1. H-covered Si(110) with one adatom bound to each topmost Si, etch step (*Si)Si(OH)3 + H2O2(g) → *Si(OH) + Si(OH)4(g) (H2O2 breaking the last Si-Si back bond; once the site has reacted with 2 H2O), 1.25 nm² cell: r²SCAN+rVV10 (remark: not checked against measurements) binding energy of the reactant to the surface (negative if bound) -0.57 eV
2. α-cristobalite SiO2(101) with 4.9 single silanols per nm², reaction O-SiMe2Cl* + O3 → O-SiMeCl(OOOMe)* (oxidant's insertion; following O-H* + SiMe2Cl2 → O-SiMe2Cl* + HCl; the grafted Si is bonded to one O of the surface), 1.63 nm² cell: HSE06-D3(BJ)//r²SCAN+rVV10 (remark: not checked against measurements) binding energy before reaction (negative if bound) -0.06 eV, E(product) − E(separated reactants) -2.74 eV, E(product, best site found) − E(separated reactants) -2.82 eV